With TPSS, we obtain for a Pb5SSe3Te(100) slab (I4mm, No. 107) (8.7 Å thick film) a valence band maximum below the vacuum level of 4.53 eV. With HSE06, we obtain for a freestanding sheet of AgBSe2 a valence band maximum below the vacuum level of 6.09 eV. Calculations on a CaCO3(001) slab (P-1, No. 2) (12.5 Å thick film) with HISS yield a valence band maximum below the vacuum level of 7.91 eV. With PBEsol, we obtain for a freestanding sheet of NiC4N2H8O4 (C2/m, No. 12) (thickness of 2 layers) a valence band maximum below the vacuum level of 4.66 eV. With HISS, we obtain for the (110) surface of B2PAs (I-42d) (8.2 Å film) a valence band maximum below the vacuum level of 6.29 eV. Calculations on a freestanding sheet of ZrHf4Se8Te2 (Cm, No. 8) (thickness of 2 layers) with r2SCAN+D3(BJ)-ATM yield a valence band maximum below the vacuum level of 5.17 eV. Calculations on a Sn2Pb3Se5(100) slab (Immm, No. 71) (8.5 Å thick film) with r2SCAN+rVV10 yield a valence band maximum below the vacuum level of 4.61 eV. With MS0, we obtain for the (010) surface of BaZnO2 (Pna21) (11.0 Å film) a valence band maximum below the vacuum level of 3.67 eV. Calculations on a sheet of WMoS2Te2 (P2/m) (2 layers) with SCAN+rVV10 yield a valence band maximum below the vacuum level of 6.02 eV. With r2SCAN, we obtain for a GaIn3P2Sb2(11-20) slab (R3m, No. 160) (6.5 Å thick film) a valence band maximum below the vacuum level of 5.14 eV. With HSE06, we obtain for a sheet of Hf2S3Se a valence band maximum below the vacuum level of 6.69 eV. With HISS, we obtain for the (11-20) surface of LiCrSe2 (P-3m1) (10.9 Å film) a valence band maximum below the vacuum level of 6.05 eV. With HSE06, we obtain for an α-quartz GeO2(10-11) slab (P3121, No. 152) (3.4 Å thick film) a valence band maximum below the vacuum level of 7.86 eV. Calculations on an Y2MgF8(110) slab (C2/m, No. 12) (11.0 Å thick film) with HISS yield a valence band maximum below the vacuum level of 10.35 eV. With r2SCAN, we obtain for a SnSr2O2S2(010) slab (C2/m, No. 12) (5.7 Å thick film) a valence band maximum below the vacuum level of 3.96 eV. Calculations on a BaS3(010) slab (Aea2, No. 41) (8.6 Å thick film) with PBEsol+D3 yield a valence band maximum below the vacuum level of 4.46 eV.